Simulation summary

We ran r2SCAN (on a learned potential's structures, which DFT didn't relax again where its forces were small, with any size correction from that potential's own relaxations) on LaIn3 [Pm-3m] (ion: H, by: interstitial, directions: 3) and found that its Em (H_i, 3D) is 0.27 eV.